When BaLaCuS3 (Cmcm) is calculated with r2SCAN, the average volume per atom is 25.3 Å^3/atom.